First-principles data

RPBE on r2SCAN geometries gives Ru impurity in cubic titanium monocarbide (TiC) (No. 225) (chemical potentials bounded by the elemental phases or spontaneous vacancy formation, competing compounds not considered) (remark: the same calculation in r2SCAN missed its lab check) a Q (V_C mechanism, equilibrium, Ti-rich, from the most stable site) of 4.96 eV and an activation energy for C-vacancy-mediated diffusion at equilibrium under C-rich conditions, referenced to the most stable site of 6.46 eV.